Calculated properties

Within hybrid DFT (HSE06), an O atom (bonded to 3 Al at 1.82 to 1.93 Å; 2.8 Å from the defect's centre; 4.6 Å into the amorphous Al2O3 from the interface) at an O vacancy (charge 0; 1.9 Å into the amorphous Al2O3 from the interface) in a stack of amorphous Al2O3 on bixbyite In2O3(001) (remark: one small model of the interface) is found to have an IAO partial charge on O in the ground state of -0.88 e. Within hybrid DFT (HSE06), an O atom (bonded to 1 H at 1.00 Å, 2 Zn at 2.04 to 2.05 Å and 1 In at 2.14 Å; bonded to the added H; 2.2 Å into the amorphous InGaZn4O7 from the interface) at an O vacancy with added 2 H (charge +4; 2.0 Å into the amorphous InGaZn4O7 from the interface) in a stack of amorphous HfO$_{2}$/amorphous InGaZn$_{4}$O$_{7}$ heterostructure (remark: one small model of the interface; includes a wider rearrangement of the stack; the passivant doesn't stay bonded at the defect) is found to have an IAO partial charge on O in the ground state of -0.95 e. An O atom (bonded to 3 Si at 1.77 to 1.93 Å; 2.6 Å from the defect's centre; 0.6 Å into the Si from the interface) at interstitial H (charge +1; 0.1 Å into the Si from the interface) in a stack of Si(001)–Si$_{4}$O$_{5}$N$_{2}$ interface was studied in hybrid DFT (HSE06) (remark: one small model of the interface; includes a wider rearrangement of the stack; atoms move off their sites), where its IAO partial charge on O in the ground state equals -0.81 e. Within HSE06 on HSE06+D3(BJ) geometries, an O atom (bonded to 2 Hf at 1.97 to 1.98 Å with an angle of 106°; 3.4 Å from the defect's centre; 1.9 Å into the amorphous HfO2 from the interface) at an O vacancy with added F (charge +1; 0.5 Å into the amorphous HfO2 from the interface) in a stack of amorphous HfO2 on monolayer WSe2 (remark: one small model of the interface; includes a wider rearrangement of the stack; atoms move off their sites) is found to have an IAO partial charge on O in the ground state of -0.74 e. Within hybrid DFT (HSE06), an added O atom (bonded to 1 N at 1.49 Å and 1 Ga at 1.79 Å with an angle of 95°; 0.2 Å into the amorphous SiO2 from the interface at the Ga face (0001) of GaN) at a Ga dangling bond (backed by three N) with added O (charge +1; 0.3 Å into the GaN from the interface at the Ga face (0001) of GaN) in a stack of SiO$_{2}$/GaN system (polar GaN orientations) (remark: one small model of the interface) is found to have an IAO partial charge on O in the ground state of -0.50 e. Within hybrid DFT (HSE06), an O atom (bonded to 1 H at 0.97 Å and 2 In at 2.09 to 2.17 Å; bonded to the added H; 0.9 Å into the amorphous InGaZnO4 from the interface) at a Ga vacancy with added 3 H (charge 0; 3.0 Å into the amorphous InGaZnO4 from the interface) in a stack of amorphous SiO$_{2}$/amorphous InGaZnO$_{4}$ heterostructure (remark: one small model of the interface; includes a wider rearrangement of the stack; an unsure alignment; atoms move off their sites) is found to have an IAO partial charge on O in the ground state of -0.79 e. An O atom (bonded to 1 Zn at 1.98 Å and 2 Hf at 2.02 to 2.04 Å; 2.2 Å from the defect's centre; 1.5 Å into the amorphous HfO2 from the interface) at an O vacancy with added NH (charge +2; 0.4 Å into the amorphous In3GaZn2O8 from the interface) in a stack of amorphous HfO$_{2}$/amorphous In$_{3}$GaZn$_{2}$O$_{8}$ heterostructure was studied in hybrid DFT (HSE06) (remark: one small model of the interface; includes a wider rearrangement of the stack; the passivant doesn't stay bonded at the defect; a lower structure may be missing), where its IAO partial charge on O in the ground state equals -0.93 e. An O atom (bonded to 1 H at 0.97 Å, 1 Si at 1.76 Å and 1 Hf at 2.22 Å; bonded to the added H; 0.8 Å into the amorphous HfO2 from the interface) at an O vacancy with added H (charge +3; 0.5 Å into the amorphous HfO2 from the interface) in a stack of Si(001)–HfO$_{2}$ interface was studied in hybrid DFT (HSE06) (remark: one small model of the interface; includes a wider rearrangement of the stack; atoms move off their sites; the passivant doesn't stay bonded at the defect), where its IAO partial charge on O in the ground state equals -0.76 e.